the gas-phase reaction ReO3(OtBu) → ReO3 + OtBu / a collision-limit estimate on ωB97M-V//PBE0-D3(BJ) (remark: not checked against measurements) / log10 k∞ (s⁻¹), upper bound, 200 °C: -25.5 / log10 k∞ (s⁻¹), upper bound, 300 °C: -17.7 / log10 k∞ (s⁻¹), upper bound, 400 °C: -12.1
bare rutile SnO2(110), ordered monolayer of the phosphonic acid C18H39O3P (R-PO(OH)2 → RPO3H* + H*, R = octadecyl, H* on a surface anion), 2.33 molecules per nm², 1 per cell / BEEF-vdW on rev-vdW-DF2 geometries (remark: this kind of calculation missed its lab check; sensitive to the slab's thickness; such changes were mostly too negative; protons moved, so the layer isn't quite the equation's product) / coating-induced work function change Δφ from the vacuum level shift under flat-band conditions: -1.13 eV
the aqueous cleavage of the Si-O bond of Si(OSiH3)3-OH (a cluster model of SiO2) by HF with acetic acid, 3 further explicit waters, etchant at 1 mol/L, its parts already together, associative path / ωB97M-V/C-PCM//B3LYP-D4 (remark: this method missed its lab check) / activation free energy at 25 °C (largest rise from the reactants or any earlier minimum): 62.5 kJ mol⁻¹ / log10 k (Eyring, per bond, k in s⁻¹, 25 °C, 1 M preassociated etchant): 1.8
hafnon (hafnium silicate), substitutional Al on the Si site, net spin 1 μB at charge 0 and 0 μB at charge -1 / DD-r2SCAN (remark: the same atoms are lower as another defect; such values missed their lab check) / Eem for electron capture at q = 0 (vertical, if radiative): 5.62 eV / vertical optical ionization energy, electron to the conduction band, initial charge state -1: 8.30 eV / Eem^vert (h⁺ capture, initial q = -1): 0.29 eV / E_opt (vertical), hole photoionization to the valence band from charge 0: 2.96 eV
2H-MoS2 [P63/mmc], Zr on Mo's site / r2SCAN+rVV10 with HSE06 band edges / no-phonon line energy for hole trapping by the defect in charge state -2: 0.79 eV / reorganization energy for hole capture by the q = -2 defect: 0.01 eV / PL FWHM (300 K, hole capture, initial charge -2): 0.06 eV
α-quartz SiO2 [P3221], interstitial C, net spin 0 μB at charge 0 and 1 μB at charge -1 / HISS + one-dimensional multiphonon theory with HSE06 coupling (remark: one vibration describes it poorly; such values missed their lab check badly, and real capture can be far faster) / electron capture cross section by direct multiphonon emission at 300 K for the defect in charge state 0: 9e-20 cm²
gas-phase reaction [Sn(NMe2)2]2 → 2 Sn(NMe2)2 / r2SCAN-D4//PBE0-D3(BJ) (remark: not checked against measurements) / dissociation enthalpy (T = 298 K): 121.4 kJ mol⁻¹
clean C54-TiSi₂(001), dichlorobis(cyclopentadienyl)hafnium adsorbed, 1.57 nm² cell / optB88-vdW//r2SCAN+rVV10 (remark: not checked against measurements; the adsorbed molecule has a nearly broken bond; the slab has a lower form) / adsorption energy for molecular (undissociated) adsorption, negative if favorable: -2.37 eV
an isolated pair of neutral Ne and Y atoms, lowest electronic state found, head-on collision, by centre-of-mass energy / scalar-relativistic PBE0 (remark: not checked against measurements) / closest-approach distance at 1000 eV: 0.4643 angstrom / closest-approach distance at 3000 eV: 0.3031 angstrom
carbon (C) [Fd3̄m], substitutional Nb impurity, charge -1, 2 unpaired electrons, no free-carrier scattering / HSE06 (partly with r2SCAN force constants) + T-matrix and Boltzmann transport (remark: the same calculation in r2SCAN missed its lab check on dopants that give free carriers; leaves out scattering by the defect's spin or reorientation; rough, as it's largely extrapolated to long waves; from a small supercell, whose images affect the defect strongly) / lattice thermal conductivity (LTC) with 1 × 10^21 defects/cm^3 at T = 300 K: 123 W m-1 K-1
wurtzite GaN [P63mc], H on N's site, neutral, H relaxed off the site, like an interstitial beside a vacancy, averaged over directions / r2SCAN + T-matrix and Boltzmann transport (remark: this method missed its lab check) / lattice thermal conductivity κL (300 K, 1e17 defects/cm³): 239 W m-1 K-1 / phononic thermal conductivity at 300 K with 1 × 10¹⁸ defects per cubic centimeter: 231 W m-1 K-1 / phonon thermal conductivity at 300 K and a defect density of 1 × 10¹⁹ cm⁻³: 182 W m-1 K-1 / 300 K lattice thermal conductivity at a defect density of 1E20 cm-3: 81.1 W m-1 K-1
antipolar orthorhombic (Pbca) ZrO2 with Fe on 12.5% of the cation sites and compensating vacancies on 3.12% of the O sites, stress-free, one quasi-random Zr28Fe4O62 cell / PBEsol (remark: not checked against measurements) / energy referenced to the polar Pca21 structure: 10.1 meV per formula unit
SnH(OH)₂ → SnH(OH) + OH (gas phase) / r2SCAN-D4//ωB97X-D3(BJ) (remark: not checked against measurements) / bond strength (BDE, 0 K): 2.49 eV
gaseous Ga(NEt2)2, name: bis(diethylamido)gallium / ωB97M-V without VV10//ωB97X-D3(BJ) (remark: not checked against measurements) / mean static electronic polarisability: 23.5 Å3
gaseous GaHCl2, name: dichlorohydridogallium / ωB97M-V//ωB97X-D3(BJ) (remark: not checked against measurements) / adiabatic ionization energy (AIE): 10.91 eV / electron affinity (vertical): 0.07 eV / EA (adiabatic): 1.27 eV / E(neutral) − E(anion) at the anion's equilibrium geometry: 2.48 eV
titanium carbide (TiC) [Fm3̄m], Si diffusion by exchange with a vacancy, on C's site, paired with a vacancy of C / RPBE on r2SCAN geometries (remark: not checked against measurements; activation energies built on it missed their lab check) / 3D migration barrier: 1.91 eV / maximum saddle-point energy of the dopant-moving jumps, with the lowest dopant–vacancy pair as zero: 1.36 eV
a-Al₂O₃ with a surface OH coverage of 7.2 per nm², reaction Mo(CO)6 → Mo(CO)5* + CO at a full inhibitor layer of pivalic acid (bound by tBuCOOH + OH* → C5H9O2* + H2O; 3.6 per nm²), 1.11 nm² cell, gas at 10 Pa / transition-state theory on r2SCAN+rVV10 (remark: not checked against measurements; from a constrained structure, not a true saddle; one patch of a glass that a learned potential made; the final products' energy is unknown; the slab has a lower form; with estimated vibrations) / log10 of the site-normalized net reaction rate in s⁻¹ at 150 °C, with competing channels neglected: -65.8 / log10 of the site-normalized net reaction rate in s⁻¹ at 250 °C, with competing channels neglected: -53.3 / log10 of the site-normalized net reaction rate in s⁻¹ at 350 °C, with competing channels neglected: -44.7
HfO2 [Pca21], Si on Hf's site next to interstitial H, charge -1, C1 symmetry / HSE06 at r2SCAN's lattice / bond length r(Si–H) in the defect centre: 1.401 angstrom
Si₀.₅Ge₀.₅(001) 2×1 surface with spectator H adatoms away from the reaction site, reaction SiHCl3(g) → SiHCl2* + Cl* (dissociative adsorption) at the two atoms of one dimer (bare Si and bare Si), 2.46 nm² cell / r2SCAN+rVV10 (remark: one random arrangement of the alloy) / d(Si–Si) at the TS (bond formed): 3.09 angstrom / TS distance between the Cl and Si atoms that become bonded: 2.43 angstrom / d(Si–Cl) at the TS (bond cleaved): 2.16 angstrom / lower bound on the magnitude of the imaginary frequency at the transition state: 102 cm^-1
the gas-phase oxidative addition Ru(PhEt) + NH3 → RuH(PhEt)(NH2), PhEt: ethylbenzene / ωB97X-V / Hirshfeld charge of Ru in the first reactant: 0.20 e
step in which adsorbed CH₂CHC(O)CHCHCCH and adsorbed O react to give adsorbed CHCHC(O)CHCHCCH and adsorbed OH on Mo(110) / rev-vdW-DF2 (remark: not checked against measurements) / energy change of the surface reaction, each species adsorbed on its own: 0.48 eV
an O vacancy near the interface of HfO2/SiO2 on Si(001), 1.3 Å into the amorphous SiO2 from interface 4, the lower (001) face of Si against SiO2, at a site bonded to 2 Si / HSE06 (remark: one site in one model; this method missed its lab check) / effective correlation energy U_eff at charge state +1: -1.20 eV
SiGe (F-43m) with B on 3.12% of the Ge sites (7.3×10²⁰ cm⁻³), ordered alloy, periodic array of neutral dopants, at the undoped r2SCAN lattice, no spin-orbit coupling / LAK on r2SCAN geometries (remark: the same calculation in HSE06 missed its lab check) / computed ΔEg (undoped host, same hole density, jellium background): 0.015 eV / m*h,opt of the undoped host at matched carrier density with jellium compensation: 0.335 m0 / unscreened plasma frequency ħω_p (undoped host, same hole density, compensating jellium): 1.74 eV
free pair of neutral ruthenium and mercury atoms, lowest electronic state found, classical scattering by the repulsive part of the potential, by centre-of-mass energy / scalar-relativistic CCSD(T) (remark: not checked against measurements) / cross section for momentum transfer at an energy of 100 eV: 5.52 Å²
gas-phase reaction Rh(CH2CHCHCH2)Cp → Rh(CH2CHCHCH2) + Cp / a collision-limit estimate on CCSD(T)//PBE0-D3(BJ) with Lindemann falloff (remark: not checked against measurements) / log10 of an upper bound on the rate constant in s⁻¹ at 300 °C, in 100 Pa of N₂: -20.8
arsenic-doped 2H-MoSe₂ (P63/mmc) at a doping concentration of 2.0×10²¹ cm⁻³ (6.25% of Se sites), bulk layered crystal, periodic array of neutral dopants, at the undoped r2SCAN+rVV10 lattice, no spin-orbit coupling / HSE06 on r2SCAN+rVV10 geometries (remark: not checked against measurements) / band velocity at EF normalised to the undoped value after correction for band folding by the dopant array: 1 / unfolded-band spectral weight at kF: 83 % / arsenic admixture in the band at the Fermi energy: 3.1 % / band weight on replaced host atom (undoped, at FS): 1.7 %
bare wurtzite ZnO(10-10), surface Zn atom (bonded to 3 O; 0.3 Å below the surface's top heavy atom; one of 8 alike) / HSE06 ΔSCF on r2SCAN+rVV10 geometries / Zn 2p3/2 BE shift from the substrate signal: 0.88 eV
4H-SiC(0001), with one OH on each top Si atom, reaction O-H* + Hf(NMe2)4 → O-Hf(NMe2)3* + HNMe2 (first ligand exchange), 0.98 nm² cell / r2SCAN+rVV10 (remark: on the hexagonally stacked one of this polytype's two terraces) / TS distance between the H and N atoms that become bonded: 1.35 angstrom / TS distance between the Hf and O atoms that become bonded: 3.12 angstrom / d(O–H) at the TS (bond cleaved): 1.17 angstrom / d(Hf–N) at the TS (bond cleaved): 2.15 angstrom / lower bound on the magnitude of the imaginary frequency at the transition state: 717 cm^-1
B20 CoSi(001) / 7 atomic planes of N-terminated rock-salt TiN(111) / B20 CoSi(001) junction, listed from the bottom up, matched at 5:12:5 surface cells, strained by up to 2.4%, each crystal's close-packed rows turned from the last one's by 7° then 7° / LDA + Landauer transport (remark: the same calculation in r2SCAN missed its lab check on sharp joins of pure metals; an idealized interface; may not be converged; sensitive to the cell, as the crystal has few channels; its magnetic state is unsure) / specific resistance for spin-up electrons: 63.2 fΩ m² / specific resistance for spin-down electrons: 63.1 fΩ m²
tetragonal (P42/nmc) ZrO₂ co-doped with 6.25 at.% La and 6.25 at.% Nb (cation basis), stress-free, one quasi-random Zr28La2Nb2O64 cell / r2SCAN+rVV10 / ECN(La): 7.9 / mean bond length around La: 2.414 angstrom / ECN(Zr): 6.6 / mean bond length around Zr: 2.153 angstrom / ECN(Nb): 4.3 / mean bond length around Nb: 1.918 angstrom
clean (0001) surface of ruthenium, reaction triazole → C2H2N3* + H* (by N-H scission; triazole = 1,2,4-triazole), 1.01 nm² cell / rev-vdW-DF2//r2SCAN+rVV10 (remark: not checked against measurements) / reaction energy from the separated reactants to the adsorbed products: -2.17 eV
platinum (111) surface, bare before adsorption, with 30.0 × 10¹⁴ H atoms/cm² adsorbed, reaction 1/2 H2(g) → H(surface), 0.80 nm² cell / RPBE//r2SCAN+rVV10 (remark: r2SCAN+rVV10 missed its lab check; a rebuilt layer, which a real surface needn't reach; r2SCAN+rVV10's magnetism here may be an artefact) / mean energy of reaction for building up this coverage from zero: -0.11 eV / mean ΔE_rxn from 22.5 nm⁻² up to this coverage: 0.06 eV